Simulation summary

compound	space group	system	theory	remark	result	experiment
potassium hexafluoroplatinate	P-3m1, #164	(10-10) face, 15.3-Å-thick slab	PBE	-	surface energy 0.18 J/m2	-
tetragonal zirconium(IV) oxide	-	(100) face, 5.4-Å-thick slab	PBEsol	doubtful: it includes the strain energy of another functional's geometry	surface energy 1.77 J/m2	ZrO2 (tetragonal, P42/nmc): mean surface energy = 0.9 J/m² (nanostructure, surface enthalpy, nanocrystalline samples, area from XRD crystallite size, oxide melt solution calorimetry)
ordered Hf0.25Zr0.75Ge0.5Si1.5	C2, #5	-	PBEsol	-	mean distance from Hf to its 10 nearest neighbours 2.824 Å; mean distance from Zr to its 10 nearest neighbours 2.827 Å	-
Ta2NbC3	P-3m1, #164	(10-10) face, 5.4-Å-thick slab	PBEsol	-	surface energy 3.64 J/m2	-